Simulation summary

## low-density amorphous InGaZnO4 (4.75 g/cm³), In atom (bonded to 5 O at 2.07 to 2.25 Å), pristine, quenched model 5
LAK on r2SCAN geometries results
remark: such values missed their lab check, which had only other elements; a learned potential made the glass
¹¹⁵In quadrupolar coupling constant C_Q: 108 MHz